Relaxed structures from a DFT study of Ni on Ga's site at the Ga core of the 90° Shockley partial in GaP (F-43m)

They can include metastable forms and reference structures, such as a clean host or a free molecule. Learned potentials proposed many of the starting structures, and made any amorphous part.

The defect in the dipole's cell (Ga287NiP288, net moment 1 μB), relaxed in r2SCAN:
576
Lattice="18.8726 -18.9398 0.0166 21.1277 18.9398 -0.0294 0 0 15.4207" pbc="T T T"
P 10.56 -9.858 0.017
P 17.279 -9.855 0.006
Ga 19.511 -9.072 0.005
P 19.545 -6.707 0.008
P 26.159 -6.718 0.004
Ga 28.375 -5.963 0.023
Ga 8.268 -5.879 0.011
Ga 21.774 -5.918 0.004
P 21.894 -3.551 0.003
P 28.438 -3.594 0.017
P 8.183 -3.52 0.009
Ga 17.488 -2.753 0.002
Ga 24.124 -2.756 -0.005
P 17.811 -0.403 -0.004
P 34.085 2.716 -0.001
P 7.338 2.772 -0.001
P 20.331 2.759 -0.002
P 13.819 2.89 0.009
Ga 16.008 3.613 0.01
Ga 22.572 3.562 -0.006
P 22.682 5.923 -0.002
P 29.432 5.865 0.031
P 16.075 5.955 0.012
Ga 11.673 6.719 -0.009
Ga 18.28 6.725 0.002
Ga 24.922 6.705 0.001
Ga 31.679 6.689 -0.003
P 11.67 9.056 -0.005
P 18.3 9.079 0.004
P 24.957 9.072 -0.004
Ga 13.879 9.815 0.03
Ga 20.509 9.873 -0.006
Ga 27.193 9.867 0.006
P 20.473 12.235 -0.013
P 27.168 12.236 -0.011
Ga 16.051 12.947 -0.007
Ga 22.689 13.029 -0.018
Ga 7.583 0.39 0.104
Ga 29.415 3.476 0.087
P 13.853 12.162 0.07
Ga 30.659 -2.893 0.224
Ga 13.384 0.593 0.253
P 31.263 -0.599 0.747
Ga 11.177 0.607 1.337
P 33.331 -0.598 1.636
P 11.778 -3.432 1.799
P 10.559 2.849 1.843
P 16.335 -16.169 1.924
Ga 18.558 -15.373 1.924
P 18.436 -13.014 1.928
P 25.042 -12.979 1.915
Ga 13.918 -12.25 1.935
Ga 20.656 -12.229 1.925
P 13.911 -9.863 1.931
P 20.617 -9.867 1.928
P 27.217 -9.851 1.922
Ga 16.157 -9.066 1.936
Ga 22.832 -9.078 1.926
Ga 29.439 -9.137 1.934
Ga 9.441 -9.028 1.949
P 29.432 -6.802 1.939
P 16.194 -6.692 1.941
P 22.858 -6.717 1.93
P 9.452 -6.633 1.935
Ga 18.442 -5.913 1.936
Ga 25.072 -5.938 1.928
Ga 11.712 -5.818 1.877
P 25.164 -3.575 1.924
P 4.827 -3.533 1.94
P 18.565 -3.546 1.941
Ga 33.752 -2.92 1.93
Ga 20.814 -2.75 1.928
Ga 27.378 -2.823 1.938
Ga 14.126 -2.697 1.911
P 27.702 -0.462 1.868
P 21.132 -0.395 1.908
Ga 23.399 0.406 1.859
Ga 37.778 0.413 1.87
P 4.075 2.761 1.916
P 17.044 2.761 1.935
P 23.694 2.759 1.912
Ga 32.842 3.436 1.928
Ga 25.975 3.523 1.919
Ga 6.242 3.615 1.893
Ga 19.256 3.557 1.932
Ga 12.722 3.68 1.912
P 32.796 5.839 1.916
P 19.361 5.918 1.93
P 26.054 5.897 1.923
P 12.768 6.006 1.933
Ga 14.983 6.722 1.94
Ga 21.58 6.717 1.927
Ga 8.364 6.752 1.886
P 21.614 9.081 1.924
P 28.335 9.066 1.934
Ga 17.191 9.848 1.933
Ga 23.84 9.874 1.923
P 17.153 12.203 1.93
P 23.813 12.24 1.915
Ga 19.352 13.007 1.916
Ga 26.042 13.044 1.919
P 19.242 15.367 1.9
Ga 21.438 16.174 1.892
P 21.142 18.537 1.865
Ga 31.628 -6.055 2.041
Ga 7.06 -2.692 1.977
P 14.636 -0.383 1.99
Ga 4.447 0.405 1.966
Ga 16.831 0.396 1.96
Ga 28.31 6.676 1.962
P 14.988 9.064 1.953
P 6.717 -0.343 2.123
P 30.491 2.655 2.065
P 31.588 -3.715 2.172
Ga 29.857 0.366 2.375
P 11.323 -0.349 3.54
P 36.61 -0.411 3.742
Ga 26.593 0.384 3.748
Ga 34.311 0.389 3.707
P 12.815 -6.633 3.837
Ga 24.113 -2.767 3.849
Ga 10.754 -2.643 3.773
P 3.288 -0.41 3.838
P 24.383 -0.408 3.825
Ga 1.069 0.402 3.825
P 34.058 2.738 3.832
P 13.747 2.766 3.824
P 7.283 2.892 3.838
Ga 22.588 3.558 3.845
Ga 36.31 3.554 3.817
Ga 9.476 3.666 3.781
P 22.695 5.924 3.849
P 9.467 6.004 3.802
Ga 24.935 6.714 3.849
P 24.977 9.089 3.846
P 20.457 12.216 3.844
P 27.22 12.289 3.842
Ga 22.671 13.01 3.839
P 22.552 15.369 3.825
Ga 18.129 16.172 3.818
P 19.651 -16.176 3.857
Ga 21.857 -15.378 3.861
P 15.074 -13.022 3.857
P 21.747 -13.021 3.858
Ga 17.311 -12.229 3.856
Ga 23.949 -12.229 3.857
P 10.56 -9.867 3.87
P 17.281 -9.863 3.859
P 23.909 -9.876 3.858
Ga 19.513 -9.077 3.858
Ga 26.114 -9.108 3.853
Ga 12.795 -9.025 3.854
P 26.116 -6.768 3.858
P 19.546 -6.713 3.86
Ga 28.336 -6.088 3.865
Ga 15.081 -5.872 3.869
Ga 21.773 -5.922 3.858
Ga 8.339 -5.774 3.869
P 28.328 -3.767 3.852
P 21.888 -3.558 3.855
P 34.843 -3.617 3.873
P 15.178 -3.502 3.882
P 8.36 -3.363 3.87
Ga 3.634 -2.767 3.855
Ga 17.468 -2.739 3.87
P 17.822 -0.391 3.925
Ga 13.53 0.387 3.902
Ga 20.076 0.402 3.872
P 27.072 2.714 3.872
P 20.347 2.76 3.855
Ga 15.952 3.546 3.856
P 16.047 5.907 3.864
P 29.427 5.859 3.916
Ga 11.672 6.748 3.857
Ga 18.258 6.695 3.857
Ga 31.68 6.677 3.853
P 11.666 9.083 3.861
P 18.286 9.053 3.856
Ga 13.886 9.806 3.888
Ga 20.495 9.855 3.852
Ga 27.218 9.901 3.855
P 13.87 12.143 3.926
Ga 16.051 12.964 3.864
Ga 29.4 3.47 3.983
Ga 30.444 -2.921 4.102
Ga 7.726 0.586 4.094
P 29.876 -0.613 4.645
Ga 9.939 0.583 5.162
P 27.8 -0.605 5.514
P 33.428 -0.463 5.684
Ga 37.729 0.402 5.69
P 10.522 2.826 5.684
Ga 8.369 6.739 5.742
P 21.112 18.539 5.717
P 16.306 -16.176 5.78
Ga 18.535 -15.38 5.786
P 18.424 -13.019 5.789
P 25.041 -12.982 5.796
Ga 13.952 -12.212 5.787
Ga 20.646 -12.234 5.789
P 20.608 -9.871 5.789
P 27.22 -9.857 5.779
P 13.927 -9.838 5.78
Ga 16.17 -9.058 5.786
Ga 22.824 -9.087 5.789
Ga 29.434 -9.117 5.805
Ga 9.44 -9.031 5.797
P 29.431 -6.779 5.812
P 16.205 -6.692 5.786
P 22.846 -6.728 5.789
P 9.449 -6.637 5.795
Ga 25.06 -5.963 5.787
Ga 18.45 -5.913 5.788
Ga 11.705 -5.816 5.782
P 4.799 -3.558 5.775
P 18.574 -3.551 5.79
P 25.131 -3.608 5.785
P 11.756 -3.425 5.783
Ga 27.341 -2.914 5.764
Ga 20.821 -2.755 5.786
Ga 33.735 -2.83 5.786
Ga 7.017 -2.699 5.772
Ga 14.076 -2.677 5.83
P 6.469 -0.388 5.824
P 21.138 -0.4 5.8
Ga 4.285 0.395 5.794
Ga 16.67 0.403 5.846
Ga 23.372 0.416 5.774
P 4.066 2.764 5.773
P 17.021 2.756 5.789
P 23.676 2.767 5.783
Ga 19.247 3.545 5.78
Ga 32.926 3.543 5.8
Ga 6.244 3.61 5.787
Ga 12.723 3.577 5.755
Ga 25.942 3.55 5.775
P 12.753 5.933 5.768
P 19.355 5.91 5.783
P 26.043 5.916 5.784
P 32.846 5.91 5.777
Ga 14.962 6.694 5.793
Ga 21.577 6.706 5.777
Ga 28.296 6.699 5.818
P 14.979 9.043 5.811
P 21.61 9.069 5.777
P 28.33 9.08 5.79
Ga 17.185 9.829 5.784
Ga 23.837 9.86 5.774
P 17.155 12.181 5.781
P 23.802 12.223 5.765
Ga 19.346 13.006 5.77
Ga 26.029 13.025 5.762
P 19.232 15.37 5.752
Ga 21.427 16.175 5.751
Ga 31.637 -6.043 5.866
P 31.606 -3.701 5.948
P 30.688 2.704 5.924
P 14.376 -0.325 5.962
Ga 31.288 0.409 6.226
P 9.761 -0.377 7.354
Ga 10.393 -2.661 7.615
P 24.539 -0.407 7.636
Ga 26.846 0.388 7.585
Ga 34.54 0.373 7.569
Ga 9.482 3.633 7.615
P 19.651 -16.177 7.714
Ga 21.862 -15.382 7.721
P 15.076 -13.012 7.719
P 21.754 -13.019 7.716
Ga 17.311 -12.221 7.72
Ga 23.957 -12.214 7.725
P 10.56 -9.86 7.727
P 17.278 -9.855 7.719
P 23.927 -9.856 7.718
Ga 19.51 -9.072 7.718
Ga 26.137 -9.076 7.708
Ga 12.801 -9.043 7.711
P 12.836 -6.663 7.695
P 19.545 -6.707 7.72
P 26.159 -6.719 7.716
Ga 28.375 -5.964 7.734
Ga 8.262 -5.873 7.721
Ga 15.096 -5.895 7.717
Ga 21.773 -5.918 7.717
P 21.894 -3.551 7.716
P 28.439 -3.595 7.728
P 34.834 -3.645 7.701
P 8.17 -3.514 7.714
P 15.213 -3.533 7.721
Ga 3.651 -2.755 7.711
Ga 17.483 -2.754 7.722
Ga 24.124 -2.756 7.707
P 3.286 -0.404 7.746
P 17.794 -0.402 7.742
P 36.745 -0.42 7.654
Ga 1.048 0.397 7.708
Ga 7.552 0.377 7.738
Ga 20.036 0.402 7.712
P 27.11 2.734 7.677
P 34.083 2.715 7.711
P 7.332 2.765 7.683
P 20.326 2.757 7.715
P 13.809 2.879 7.708
Ga 15.999 3.604 7.715
Ga 22.569 3.56 7.708
Ga 36.312 3.565 7.694
P 16.071 5.947 7.72
P 22.68 5.921 7.71
P 29.432 5.864 7.741
P 9.46 5.974 7.66
Ga 11.67 6.714 7.689
Ga 18.276 6.719 7.711
Ga 24.92 6.703 7.713
Ga 31.68 6.688 7.707
P 11.668 9.052 7.702
P 18.295 9.073 7.714
P 24.955 9.069 7.707
Ga 13.877 9.813 7.739
Ga 20.504 9.866 7.704
Ga 27.191 9.864 7.717
P 20.463 12.227 7.698
P 27.164 12.232 7.698
Ga 16.049 12.945 7.704
Ga 22.678 13.019 7.693
P 22.563 15.378 7.679
Ga 18.126 16.151 7.686
Ga 29.416 3.475 7.797
P 13.852 12.16 7.78
Ga 30.66 -2.893 7.934
Ga 13.351 0.584 7.956
P 31.264 -0.599 8.457
Ga 11.1 0.614 8.978
P 33.331 -0.599 9.349
P 11.746 -3.405 9.518
P 10.56 2.861 9.523
P 16.331 -16.169 9.64
Ga 18.553 -15.372 9.644
P 18.434 -13.014 9.643
P 25.057 -13.025 9.637
Ga 13.917 -12.25 9.647
Ga 20.654 -12.228 9.643
P 13.91 -9.863 9.643
P 20.616 -9.867 9.642
P 27.219 -9.865 9.63
Ga 16.156 -9.067 9.648
Ga 22.832 -9.077 9.644
Ga 29.439 -9.144 9.643
P 29.431 -6.808 9.649
P 22.858 -6.717 9.642
P 9.449 -6.636 9.64
Ga 18.442 -5.914 9.649
Ga 25.073 -5.94 9.64
Ga 11.701 -5.8 9.592
P 25.166 -3.576 9.635
P 4.82 -3.531 9.643
Ga 33.751 -2.922 9.642
Ga 20.814 -2.751 9.641
Ga 27.379 -2.824 9.648
Ga 14.096 -2.697 9.629
P 27.705 -0.463 9.578
P 21.133 -0.397 9.625
Ga 4.455 0.394 9.645
Ga 23.399 0.406 9.572
Ga 37.765 0.411 9.6
P 4.096 2.755 9.622
P 17.023 2.757 9.649
P 23.693 2.758 9.624
Ga 32.841 3.436 9.639
Ga 6.296 3.55 9.643
Ga 25.975 3.523 9.63
Ga 19.243 3.552 9.645
Ga 12.718 3.687 9.603
P 32.795 5.839 9.627
P 19.354 5.914 9.641
P 26.053 5.896 9.634
P 12.765 6.009 9.636
Ga 8.367 6.734 9.589
Ga 14.98 6.721 9.647
Ga 21.574 6.714 9.638
P 21.611 9.077 9.635
P 28.335 9.065 9.645
Ga 17.189 9.846 9.643
Ga 23.837 9.872 9.632
P 17.151 12.2 9.641
P 23.81 12.238 9.624
Ga 19.349 13.004 9.628
Ga 26.04 13.046 9.625
P 19.238 15.364 9.613
Ga 21.432 16.171 9.609
P 21.121 18.533 9.611
Ga 9.441 -9.029 9.656
P 16.194 -6.694 9.654
P 18.565 -3.549 9.655
Ga 7.039 -2.65 9.662
P 14.541 -0.374 9.743
Ga 16.765 0.396 9.694
Ga 28.31 6.675 9.673
P 14.986 9.063 9.662
Ga 31.627 -6.057 9.751
P 6.728 -0.301 9.797
P 30.491 2.655 9.776
P 31.587 -3.717 9.883
Ga 29.858 0.366 10.084
P 11.049 -0.288 11.258
Ga 34.306 0.389 11.423
P 12.81 -6.627 11.545
Ga 10.677 -2.629 11.485
P 24.389 -0.409 11.533
P 36.603 -0.413 11.465
Ga 1.103 0.405 11.545
Ga 26.597 0.384 11.457
P 7.371 2.707 11.545
P 34.055 2.738 11.545
P 13.71 2.778 11.535
Ga 9.487 3.646 11.476
Ga 36.307 3.553 11.531
P 9.466 5.987 11.509
P 27.215 12.284 11.548
Ga 22.675 13.015 11.549
P 22.562 15.374 11.537
Ga 18.128 16.171 11.532
P 19.667 -16.176 11.567
Ga 21.879 -15.386 11.564
P 15.072 -13.022 11.569
P 21.756 -13.027 11.567
Ga 17.309 -12.23 11.568
Ga 23.964 -12.244 11.564
P 10.559 -9.866 11.58
P 17.28 -9.864 11.57
P 23.914 -9.888 11.568
Ga 19.512 -9.079 11.569
Ga 26.118 -9.115 11.56
Ga 12.792 -9.022 11.563
P 26.117 -6.774 11.567
P 19.548 -6.715 11.57
Ga 28.337 -6.091 11.575
Ga 15.078 -5.871 11.58
Ga 21.773 -5.921 11.568
Ga 8.33 -5.789 11.57
P 28.329 -3.77 11.563
P 21.891 -3.559 11.565
P 34.842 -3.619 11.586
P 15.168 -3.501 11.591
P 8.33 -3.39 11.556
Ga 3.647 -2.759 11.564
Ga 24.115 -2.768 11.558
Ga 17.46 -2.741 11.58
P 3.337 -0.403 11.553
P 17.803 -0.392 11.632
Ga 13.362 0.419 11.63
Ga 20.064 0.402 11.58
P 27.073 2.714 11.582
P 20.341 2.758 11.565
Ga 15.933 3.542 11.57
Ga 22.583 3.557 11.555
P 16.037 5.904 11.575
P 22.692 5.923 11.559
P 29.426 5.859 11.627
Ga 11.669 6.739 11.565
Ga 18.251 6.692 11.568
Ga 24.933 6.713 11.559
Ga 31.68 6.678 11.563
P 11.664 9.076 11.571
P 18.284 9.052 11.567
P 24.974 9.087 11.556
Ga 13.884 9.802 11.598
Ga 20.495 9.856 11.562
Ga 27.214 9.898 11.564
P 13.869 12.14 11.637
P 20.461 12.218 11.555
Ga 16.05 12.962 11.575
Ni 7.699 0.501 11.684
Ga 29.4 3.47 11.694
Ga 30.444 -2.922 11.813
P 29.876 -0.614 12.355
Ga 9.792 0.65 13.047
P 27.8 -0.606 13.224
P 33.422 -0.464 13.396
Ga 4.456 0.407 13.447
Ga 37.743 0.404 13.403
P 10.506 2.866 13.426
P 21.135 18.541 13.429
P 16.313 -16.175 13.489
Ga 18.544 -15.382 13.491
P 18.427 -13.02 13.497
P 25.062 -13.018 13.491
Ga 13.95 -12.212 13.497
Ga 20.65 -12.237 13.494
P 20.61 -9.874 13.498
P 27.223 -9.862 13.488
P 13.926 -9.839 13.487
Ga 16.17 -9.059 13.495
Ga 22.825 -9.086 13.491
Ga 29.436 -9.119 13.516
Ga 9.44 -9.031 13.507
P 29.431 -6.781 13.523
P 16.206 -6.694 13.493
P 22.847 -6.727 13.497
P 9.446 -6.638 13.501
Ga 25.061 -5.964 13.495
Ga 18.451 -5.915 13.496
Ga 11.698 -5.81 13.487
P 18.576 -3.554 13.494
P 25.132 -3.61 13.494
P 4.833 -3.528 13.483
P 11.737 -3.414 13.478
Ga 27.341 -2.915 13.473
Ga 20.822 -2.756 13.493
Ga 33.733 -2.83 13.497
Ga 7.066 -2.677 13.475
Ga 14.059 -2.673 13.534
P 21.144 -0.402 13.498
P 6.734 -0.315 13.473
Ga 16.64 0.406 13.541
Ga 23.376 0.416 13.478
P 4.111 2.763 13.468
P 17.012 2.757 13.498
P 23.677 2.767 13.49
Ga 19.242 3.546 13.489
Ga 32.924 3.544 13.511
Ga 6.313 3.559 13.453
Ga 12.726 3.583 13.486
Ga 25.943 3.551 13.484
P 12.747 5.937 13.486
P 19.354 5.912 13.493
P 26.043 5.916 13.494
P 32.845 5.911 13.488
Ga 8.376 6.733 13.45
Ga 14.959 6.695 13.506
Ga 21.578 6.709 13.487
Ga 28.296 6.699 13.528
P 14.979 9.044 13.522
P 21.615 9.075 13.487
P 28.329 9.08 13.499
Ga 17.186 9.83 13.495
Ga 23.842 9.87 13.484
P 17.157 12.183 13.492
P 23.816 12.238 13.475
Ga 19.35 13.009 13.48
Ga 26.047 13.045 13.472
P 19.24 15.373 13.463
Ga 21.438 16.178 13.461
Ga 31.636 -6.045 13.577
P 14.325 -0.315 13.647
P 30.687 2.704 13.635
P 31.605 -3.702 13.659
Ga 31.285 0.409 13.938
P 9.78 -0.387 15.194
Ga 10.409 -2.684 15.344
P 24.539 -0.407 15.344
Ga 26.845 0.388 15.294
Ga 34.54 0.374 15.276
P 19.666 -16.177 15.414
Ga 21.877 -15.387 15.41
P 15.077 -13.011 15.427
P 21.762 -13.023 15.418
Ga 17.312 -12.221 15.426
Ga 23.962 -12.211 15.405
P 23.928 -9.855 15.416
Ga 26.139 -9.074 15.414
Ga 12.802 -9.046 15.417
P 12.837 -6.667 15.395
Ga 15.097 -5.896 15.421
P 34.836 -3.644 15.411
P 15.217 -3.534 15.415
Ga 3.68 -2.745 15.418
P 3.396 -0.384 15.412
P 36.745 -0.42 15.358
Ga 1.115 0.401 15.392
Ga 20.048 0.403 15.404
P 27.11 2.734 15.386
Ga 36.314 3.566 15.401
Ga 9.482 3.656 15.37
P 9.459 5.99 15.385
P 22.585 15.391 15.389
Ga 18.129 16.151 15.394
